Simulation summary

Formula, Symmetry, System, Method, Remark, Result
amorphous GaZnO_x (Ga/Zn = 1/1), -, "Zn atom (neighbours O at 1.88, 1.93, 2.01 and 2.25 Å; nearest metal Ga at 2.84 Å; 2.48 Å from the defect) at interstitial H (charge +1; as a hydroxyl; nearest metals Ga at 2.3 Å, Zn at 2.4 Å, Zn at 2.5 Å, Ga at 2.7 Å and Ga at 2.8 Å)", LAK on r²SCAN geometries, such values missed their lab check; a learned potential made the glass, ⁶⁷Zn quadrupolar coupling constant C_Q -37.2 MHz; quadrupole asymmetry parameter η 0.73
θ-aluminum(III) oxide, -, "F substituting for O paired with Ga substituting for Al (FO–GaAl), charge 0, spin 1/2, on the Al site with 4 O at a mean 1.77 Å and the O site with 3 Al at a mean 1.83 Å, about Cs symmetry, nucleus: F with 2 Al at 1.85 Å, part of the defect, 2.21 Å from the atom with the most spin", HSE06, this charge is never the stable one, spin-up minus spin-down electron count in the atom's Voronoi cell 0.120 electrons; local s-channel spin population (PAW-sphere projection) 0.014 electrons; p contribution to the site's PAW-sphere spin magnetisation 0.043 electrons
one Nb atom filling a monovacancy 4.6 Å beneath the Pt(111) surface, -, -, BEEF-vdW on rescaled rev-vdW-DF2 geometries, the same calculation in rev-vdW-DF2 missed its lab check on pure metals, substitution energy of Nb for Pt relative to bulk Nb and bulk Pt -3.27 eV
free-standing (101) slab of nonpolar orthorhombic (Pbcn) Hf₀.₅Zr₀.₅O₂ with 12 cation layers, -, "indices in the a, b, c = 4.9, 5.7, 5.2 Å setting, Hf/Zr alternating plane by plane, adsorbate-free", one-shot HSE06 on r²SCAN+rVV10 orbitals and geometries, not checked against measurements; it may have no barrier to the lower form; only metastable, surface energy (mean of both faces) 1.53 J m-2; energy difference E − E_m (m: bulk monoclinic P21/c phase) 408.1 meV per cation
ferroelectric o-phase (Pca21) HfO₂ (001) layer between two grounded Mo (110) contacts, -, "8 cation planes thick, bcc Mo strained to fit the film, abrupt single-domain model, polarization counted from cubic fluorite, with 1/2 O added and 1/2 H added for each outermost cation at its top interface, polarized away from the top interface, at the interface that the polarization points away from", r²SCAN+rVV10, not checked against measurements, areal density of contacts between hydrogen in the film and molybdenum in the electrode 7.6 per nm²; shortest contact distance between film H and electrode Mo atoms 1.81 angstrom; average H(film)–Mo(electrode) contact distance 1.92 angstrom; areal density of contacts between oxygen in the film and molybdenum in the electrode 26.7 per nm²; shortest contact distance between film O and electrode Mo atoms 2.03 angstrom; average O(film)–Mo(electrode) contact distance 2.16 angstrom
"antiparallel-stacked MgI₂ bilayer (interlayer sliding, AbC AcB → AbC BaC)", -, "registry given bottom first, anions in caps", LDA, not checked against measurements, shear-type domain boundary energy (Frenkel-Kontorova) 0.446 eV/nm; tensile domain wall energy (Frenkel-Kontorova model) 0.733 eV/nm; tensile domain-wall width w from the Frenkel-Kontorova (FK) model 5.38 nm
Si migration (inward) at Al₃Ti(110) (Al termination), -, "1.4 Si nm⁻², initial state: lowest-energy site ≤ 2.15 Å deep, final state: lowest-energy site 2.15–5 Å deep", r²SCAN+rVV10 on rescaled rev-vdW-DF2 geometries, "not checked against measurements; metastable, as a structure with a displaced host atom lies over 1 eV lower; a lower minimum on the outer side makes the barrier from there higher; the saddle leads to a state with a displaced host atom; not the effective barrier, as the route passes a lower minimum that would trap the atom", "energy of the saddle point relative to the starting site, without zero-point energy 0.97 eV"
amorphous InGaO_x (In/Ga = 3/1), -, "In atom (bonded to 6 O; 2.77 Å from the defect) at interstitial H (charge -1; as a hydroxyl; nearest metals Ga at 2.3 Å, In at 2.6 Å, In at 2.8 Å, Ga at 3.0 Å and In at 3.3 Å)", HSE06 on r²SCAN geometries, "such values missed their lab check, which had only other elements; a learned potential made the glass; the structure isn't a minimum in HSE06; it may ionize in a larger cell; metals trap two of the electrons, and in HSE06 such forms are almost never as stable as charge +1; includes a lasting rearrangement of the glass", ¹¹⁵In quadrupole coupling C_Q (eQV_zz/h) -194 MHz
amorphous InGaO_x (In/Ga = 1/2), -, "9 non-hydroxyl O atoms (those within 4 Å of the defect) at interstitial H (charge -1; as a hydroxyl; nearest metals Ga at 2.4 Å, Ga at 2.4 Å, Ga at 2.5 Å, In at 2.6 Å and Ga at 3.1 Å)", r2SCAN, "not checked against measurements; a learned potential made the glass; metals trap two of the electrons, and in HSE06 such forms are almost never as stable as charge +1; includes a lasting rearrangement of the glass; without the cell's charged background, about 0.2 eV higher per unit of positive charge", average initial-state O 1s core-level binding energy shift relative to the same atoms in the defect-free structure -0.11 eV
"Al–Y co-doped polar o-phase HfO₂ (Pca2_1) with Al on 3.12% and Y on 3.12% of cation sites, compensated by vacancies on 1.56% of O sites", -, "0 GPa, one Hf₃₀AlYO₆₃ quasirandom supercell, spatially uniform +P to −P switching, cross-plane oxygen motion through Pbcm", r²SCAN+rVV10, not checked against measurements, "barrier height for polarization switching 148.0 meV per formula unit; relative energy of the reversed state (initial state = 0, dopants not redistributed) -0.7 meV per formula unit; P_sp (half the switching charge along c) 70.4 μC cm⁻²"
Hf₀.₂₅Zr₀.₇₅O₂ (polar orthorhombic Pca2₁) doped with Y on 6.25% of the cation sublattice and charge-balanced by vacancies on 1.56% of O sites, -, "0 GPa, one Zr₂₃Hf₇Y₂O₆₃ quasirandom supercell, spatially uniform +P to −P switching, cross-plane oxygen motion through Pbcm", PBEsol, the same calculation in r2SCAN+rVV10 missed its lab check; real films switch at far lower fields, "homogeneous-switching coercive field from the path's steepest slope, forward 16.8 MV/cm; backward-switching intrinsic E_c, from the steepest gradient of the energy–polarization path 15.8 MV/cm"
ZrN, Fm-3m, "S migration by the interstitial mechanism, at rest S takes a site of N and pushes that atom out, under 1 bar each of H2S and H2, as if the solution stayed dilute and no compound formed", r²SCAN + harmonic transition-state theory, "not checked against measurements; the lowest interstitial has a host atom off its site, which may take a high barrier to reach; in the undisturbed crystal it would dissolve less, bind to vacancies much more strongly and perhaps move faster; the small cell strains the interstitial, raising its energy; the small cell strains the saddle, raising its energy; a lower path may have been missed", base-10 logarithm of the permeability in atoms per meter per second at 100 °C -97.0; base-10 logarithm of the permeability in atoms per meter per second at 400 °C -45.0; base-10 logarithm of the permeability in atoms per meter per second at 800 °C -20.8